Calculated properties

Mo4Ru6CoNi in Cm by DFT (r2SCAN) -> V/N 13.7 Å^3/atom
monoclinic Tl2Cu2ZrS4 in C2/m, #12 by PET-MAD-S 1.6 (machine-learned potential) -> lowest optical phonon frequency at Γ (imaginary shown as negative) 27.23 cm^-1
Pr2NBi in P4/nmm by EV93 -> N(E) within ~0.2 eV of EF 3.207 states/eV per atom, spin polarisation of the electronic states near the Fermi level 99.52 %, highest spin magnetic moment among all atomic sites 1.902 μ_B
orthorhombic Mg3Au2Zn2(110) slab in Cmmm, #65, 11.9 Å film by PET-MAD-S 1.6 (machine-learned potential) -> surface energy σ 1.14 J/m^2
W2RuPt in I4/mmm by PET-OMat-S (machine-learned potential) -> V/N 15.2 Å^3/atom
rhombohedral Ca2Mg3Zn in R-3m, #166, Sn atom occupying a Zn lattice site, 1 in 4 by PET-MAD-S 1.6 (machine-learned potential) -> substitutional energy -1.04 eV
hexagonal ScPt2Sn in P6_3/mmc, #194, neutral interstitial O atom, 32-atom cell, from the pure elements by DFT (PBEsol) -> formation energy E_f -1.69 eV
L12 AuCu3 in Pm-3m, Nb substituting for Cu, 1 in 24 by r²SCAN+SOC -> substitutional energy 1.01 eV
La2Pd6B in P-3m1, (0001) surface, 5.3 Å film by DFT (r2SCAN) -> N(E) within ~0.2 eV of EF 0.337 states/eV per atom
orthorhombic Zn2SnSiN4 in Pmn2_1, #31 by r²SCAN+D3(BJ)-ATM -> V/N 11.6 Å^3/atom
rhombohedral SrCa2MgAu4 in R-3m, #166 by hybrid DFT (HSE06) -> N(E) within ~0.4 eV of EF 0.443 states/eV per atom
tetragonal La3V2N6 in I4/mmm, #139 by PET-MAD-S 1.6 (machine-learned potential) -> enthalpy of formation -1.56 eV/atom